Calculated properties

According to transition-state theory with Eckart tunneling on PW6B95-D3(BJ)//ωB97X-D3(BJ) (ωB97X-V for some structures), the gas-phase addition Mo((CH3)3CN)2Cl2 + N2H4 → Mo((CH3)3CNH)((CH3)3CN)(NH2NH)Cl2 (remark: not checked against measurements; may be far slower at low pressure) has a log10(k∞/cm³ molecule⁻¹ s⁻¹) at 100 °C of -23.4, a log10(k∞/cm³ molecule⁻¹ s⁻¹) at 200 °C of -21.9, a log10(k∞/cm³ molecule⁻¹ s⁻¹) at 300 °C of -20.8 and a log10(k∞/cm³ molecule⁻¹ s⁻¹) at 400 °C of -20.0.
At the transition-state theory with Eckart tunneling on PW6B95-D3(BJ)//ωB97X-D3(BJ) level, the gas-phase protolysis ZrCl4 + (CH3)2NNH2 → Zr(CH3N(CH3)NH)Cl3 + HCl (remark: the same calculation in ωB97M-V missed its lab check on rates) shows a log10(k∞/cm³ molecule⁻¹ s⁻¹) at 100 °C of -16.7, a log10(k∞/cm³ molecule⁻¹ s⁻¹) at 200 °C of -16.3, a log10(k∞/cm³ molecule⁻¹ s⁻¹) at 300 °C of -16.0 and a log10(k∞/cm³ molecule⁻¹ s⁻¹) at 400 °C of -15.7.
At the transition-state theory with Eckart tunneling on ωB97M-V//ωB97X-D3(BJ) level, the gas-phase abstraction by atomic F from Ni(tmeda)Cl₂, giving Ni(CH₃N(CH₃)CH₂CHN(CH₃)CH₃)Cl₂ and HF (tmeda: tetramethylethylenediamine) (remark: not checked against measurements; in ωB97M-V at 300 °C it's limited by collisions, so only an upper bound; spin-contaminated; part of the path wasn't followed, so the barrier may be higher; overstated, as the saddle lies below the reactants) shows a log10(k∞/cm³ molecule⁻¹ s⁻¹) at 100 °C of -9.3, a log10(k∞/cm³ molecule⁻¹ s⁻¹) at 200 °C of -9.2, a log10(k∞/cm³ molecule⁻¹ s⁻¹) at 300 °C of -9.2 and a log10(k∞/cm³ molecule⁻¹ s⁻¹) at 400 °C of -9.2.
At the transition-state theory with Eckart tunneling on r2SCAN-D4//ωB97X-D3(BJ) level, the reaction of SiF₃CH₃ with HF to form SiF₄ and CH₄ in the gas phase (remark: the same calculation in ωB97M-V missed its lab check on rates) shows a log10(k∞/cm³ molecule⁻¹ s⁻¹) at 100 °C of -31.0, a log10(k∞/cm³ molecule⁻¹ s⁻¹) at 200 °C of -27.4, a log10(k∞/cm³ molecule⁻¹ s⁻¹) at 300 °C of -24.9 and a log10(k∞/cm³ molecule⁻¹ s⁻¹) at 400 °C of -23.2.
According to transition-state theory with Eckart tunneling on r2SCAN-D4//ωB97X-D3(BJ), the gas-phase abstraction MoHCp(CO)3 + CH3 → MoCp(CO)3 + CH4 (remark: not checked against measurements; overstated, as the saddle lies below the reactants) has a log10(k∞/cm³ molecule⁻¹ s⁻¹) at 100 °C of -11.8, a log10(k∞/cm³ molecule⁻¹ s⁻¹) at 200 °C of -11.9, a log10(k∞/cm³ molecule⁻¹ s⁻¹) at 300 °C of -12.0 and a log10(k∞/cm³ molecule⁻¹ s⁻¹) at 400 °C of -12.0.
At the transition-state theory with Eckart tunneling on CCSD(T)//ωB97X-D3(BJ) level, the ligand-exchange pathway from GeH₂Cl₂ + AlH₃ to GeH₃Cl + AlH₂Cl in the gas phase (remark: not checked against measurements; overstated, as the saddle lies below the reactants; its basis overbinds saddles with such heavy atoms, so the barrier is probably too low) shows a log10(k∞/cm³ molecule⁻¹ s⁻¹) at 100 °C of -12.8, a log10(k∞/cm³ molecule⁻¹ s⁻¹) at 200 °C of -12.9, a log10(k∞/cm³ molecule⁻¹ s⁻¹) at 300 °C of -12.9 and a log10(k∞/cm³ molecule⁻¹ s⁻¹) at 400 °C of -12.9.
According to transition-state theory with Eckart tunneling on PBE0-D3(BJ)//ωB97X-D3(BJ), the gas-phase abstraction Ta(CH3)3Cl2 + H → Ta(CH2)(CH3)2Cl2 + H2 (remark: not checked against measurements) has a log10(k∞/cm³ molecule⁻¹ s⁻¹) at 100 °C of -12.1, a log10(k∞/cm³ molecule⁻¹ s⁻¹) at 200 °C of -11.7, a log10(k∞/cm³ molecule⁻¹ s⁻¹) at 300 °C of -11.4 and a log10(k∞/cm³ molecule⁻¹ s⁻¹) at 400 °C of -11.1.
At the transition-state theory with Eckart tunneling on r2SCAN-D4//ωB97X-D3(BJ) level, the reaction of GeCl₂(NH₂)₂ with NH₃ to form GeCl(NH₂)₃ and HCl in the gas phase (remark: the same calculation in ωB97M-V missed its lab check on rates) shows a log10(k∞/cm³ molecule⁻¹ s⁻¹) at 100 °C of -17.7, a log10(k∞/cm³ molecule⁻¹ s⁻¹) at 200 °C of -16.0, a log10(k∞/cm³ molecule⁻¹ s⁻¹) at 300 °C of -15.3 and a log10(k∞/cm³ molecule⁻¹ s⁻¹) at 400 °C of -15.0.
According to transition-state theory with Eckart tunneling on CCSD(T)//ωB97X-D3(BJ), the gas-phase protolysis SiHCl(NH2)2 + NH3 → SiH(NH2)3 + HCl (remark: the same calculation in ωB97M-V missed its lab check on rates) has a log10(k∞/cm³ molecule⁻¹ s⁻¹) at 100 °C of -18.8, a log10(k∞/cm³ molecule⁻¹ s⁻¹) at 200 °C of -17.9, a log10(k∞/cm³ molecule⁻¹ s⁻¹) at 300 °C of -17.3 and a log10(k∞/cm³ molecule⁻¹ s⁻¹) at 400 °C of -16.8.
At the transition-state theory with Eckart tunneling on CCSD(T)//ωB97X-D3(BJ) level, the gas-phase addition WO2Cl2 + HCOOH → WO(HCOO)(OH)Cl2 (remark: not checked against measurements; part of the path wasn't followed, so the barrier may be higher; overstated, as the saddle lies below the reactants; may be far slower at low pressure; its basis overbinds saddles with such heavy atoms, so the barrier is probably too low) shows a log10(k∞/cm³ molecule⁻¹ s⁻¹) at 100 °C of -12.9, a log10(k∞/cm³ molecule⁻¹ s⁻¹) at 200 °C of -13.5, a log10(k∞/cm³ molecule⁻¹ s⁻¹) at 300 °C of -13.7 and a log10(k∞/cm³ molecule⁻¹ s⁻¹) at 400 °C of -13.9.
At the transition-state theory with Eckart tunneling on PBE0-D3(BJ)//ωB97X-D3(BJ) level, the gas-phase reaction CoCp(CO) + Si(OOH)(OSiH3)3 → CoH(OOSi(OSiH3)3)Cp(CO) (second reactant: a molecular model of a hydroperoxide; surface modeled: silica) (remark: not checked against measurements; needs a change of spin, so may be far slower) shows a log10 of the high-pressure-limit rate constant (cm³ molecule⁻¹ s⁻¹) for the singlet pathway at 100 °C of -27.6, a log10 of the high-pressure-limit rate constant (cm³ molecule⁻¹ s⁻¹) for the singlet pathway at 200 °C of -25.7, a log10 of the high-pressure-limit rate constant (cm³ molecule⁻¹ s⁻¹) for the singlet pathway at 300 °C of -24.3 and a log10 of the high-pressure-limit rate constant (cm³ molecule⁻¹ s⁻¹) for the singlet pathway at 400 °C of -23.4.
At the transition-state theory with Eckart tunneling on PBE0-D3(BJ)//ωB97X-D3(BJ) level, the reaction of TaCl₅ with CH₃CH₂OH to form Ta(CH₃CH₂O)Cl₄ and HCl in the gas phase (remark: the same calculation in ωB97M-V missed its lab check on rates; overstated, as the saddle lies below the reactants) shows a log10(k∞/cm³ molecule⁻¹ s⁻¹) at 100 °C of -13.0, a log10(k∞/cm³ molecule⁻¹ s⁻¹) at 200 °C of -13.3, a log10(k∞/cm³ molecule⁻¹ s⁻¹) at 300 °C of -13.5 and a log10(k∞/cm³ molecule⁻¹ s⁻¹) at 400 °C of -13.6.